| compound | case | functional | remark | electronic reaction energy ΔEr [eV] | Gibbs free energy of reaction at 200 °C and 1 bar partial pressure of each gas [eV] | Gibbs free energy of reaction at 300 °C and 1 bar partial pressure of each gas [eV] | Gibbs free energy of reaction at 400 °C and 1 bar partial pressure of each gas [eV] |
|---|---|---|---|---|---|---|---|
| reaction NiCp(NO)(g) + 2 SiH3CH3(g) → NiSi2(s) + CpH(g) + 3/2 H2(g) + NO(g) + 2 CH4(g) | - | rev-vdW-DF2 | this method missed its lab check, putting depositions too far uphill | -0.90 | -2.19 | -2.47 | -2.74 |
| reaction 1/2 [RhCl(CO)2]2(g) + 1/3 NH3(g) → Rh(s) + 2 CO(g) + 1/6 N2(g) + HCl(g) | - | optB88-vdW//rev-vdW-DF2 | this method missed its lab check, putting depositions too far uphill | 1.88 | 0.13 | -0.19 | -0.50 |
| reaction TiCl4(gas) + 8 SiHCl3(gas) ⟶ TiSi2(solid) + 4 SiCl4(gas) + 2 SiCl2(gas) + 8 HCl(gas) | - | r²SCAN+rVV10//rev-vdW-DF2 | this method missed its lab check, putting depositions too far uphill | 10.18 | 7.03 | 6.42 | 5.81 |
| reaction Ta(CH3)3Cl2(g) + 2 SiH3N(CH3)2(g) → TaSi2(s) + 2 CH3NCH2(g) + 3/2 H2(g) + 3 CH4(g) + 2 HCl(g) | - | rev-vdW-DF2 | this method missed its lab check, putting depositions too far uphill | 0.30 | -2.93 | -3.55 | -4.17 |
| reaction 4 Zn(C2H5)2(g) + MoBr4(g) → Mo(s) + 4 Zn(C2H5)Br(g) + 4 C2H4(g) + 2 H2(g) | - | optB88-vdW//rev-vdW-DF2 | this method missed its lab check, putting depositions too far uphill | -0.17 | -3.88 | -4.54 | -5.19 |
| reaction Co(CH2CHCH2)(CO)3(g) + 4 SiH3Cl(g) → CoSi2(s) + CH3CHCH2(g) + 2 SiCl2(g) + 3 CO(g) + 11/2 H2(g) | - | r²SCAN+rVV10//rev-vdW-DF2 | this method missed its lab check, putting depositions too far uphill | 3.66 | -0.66 | -1.48 | -2.30 |
| reaction MoOCl4(g) + 2 Si2Cl6(g) + 5 H2(g) → MoSi2(s) + SiCl4(g) + SiCl3OH(g) + 9 HCl(g) | - | RPBE//rev-vdW-DF2 | this method missed its lab check, putting depositions too far uphill | 1.73 | -0.35 | -0.79 | -1.23 |
| the reaction Ru(MeCp)2(g) + 5 chd(g) → Ru(s) + 5 C6H6(g) + 6 C2H4(g) | chd: 1,3-cyclohexadiene | RPBE//rev-vdW-DF2 | this method missed its lab check, putting depositions too far uphill | -1.08 | -5.15 | -5.91 | -6.68 |